DFT results

We ran PBEsol on 2H-SiC (P6_3mc) (+1.6% biaxial (10-10) strain at constant perpendicular cell length) and found that its average distance from each atom to its closest neighbor is 1.898 Å, its minimum first-shell distance around Si is 1.898 Å and its longest center-to-vertex distance in the Si coordination polyhedron is 1.927 Å.

When RbCaInP2 (P-4m2) (+2.4% biaxial strain in the (001) plane, other dimensions held) is calculated with PBEsol, the average distance from each atom to its closest neighbor is 2.890 Å, the minimum first-shell distance around P is 2.754 Å and the longest center-to-vertex distance in the P coordination polyhedron is 2.754 Å.

We ran PBEsol on a freestanding sheet of CoBr2 (+1.6% uniaxial strain along the shortest lattice vector) and found that its average distance from each atom to its closest neighbor is 2.525 Å, its thickness between the outermost atoms is 2.848 Å, its minimum first-shell distance around Co is 2.525 Å, its longest center-to-vertex distance in the Co coordination polyhedron is 2.541 Å and its resulting in-plane strain in the transverse direction is -0.909 %.

When YAlN2 (P3m1) (-2.4% biaxial (0001) strain at constant perpendicular cell length) is calculated with PBEsol, the average distance from each atom to its closest neighbor is 1.976 Å, the minimum first-shell distance around Al is 1.853 Å and the longest center-to-vertex distance in the Al coordination polyhedron is 2.003 Å.

When Ba2InSbO6 (R-3) (using the Ba2BiSbO6 cell parameters) is calculated with PBEsol, the average distance from each atom to its closest neighbor is 2.236 Å and the average In-site bond length (6 nearest neighbors) is 2.242 Å.

When Te6O11Br2 (Cmcm) (+4.5% shear strain between [001] and [010]) is calculated with r²SCAN, the average distance from each atom to its closest neighbor is 2.028 Å, the minimum first-shell distance around O is 1.898 Å and the longest center-to-vertex distance in the O coordination polyhedron is 2.059 Å.

We ran PBEsol on In2GaP3 (P3m1) (applied [1-100]–[11-20] shear of +3.6%) and found that its average distance from each atom to its closest neighbor is 2.439 Å, its minimum first-shell distance around Ga is 2.350 Å and its longest center-to-vertex distance in the Ga coordination polyhedron is 2.468 Å.

When LaPd2Ge2 (I4/mmm) (applied [100]–[001] shear of +4.5%) is calculated with r²SCAN, the average distance from each atom to its closest neighbor is 2.663 Å, the minimum first-shell distance around La is 3.245 Å and the longest center-to-vertex distance in the La coordination polyhedron is 3.456 Å.